First-principles data

Calculations on Lu$_2$SiS (R$\bar{3}$m) (in the unit cell of Sc$_2$SiS) with LDA yield a density of states within about 0.2 eV of the Fermi energy of 0.318 states/eV per atom and an average Fermi velocity of 4.411 10⁵ m/s.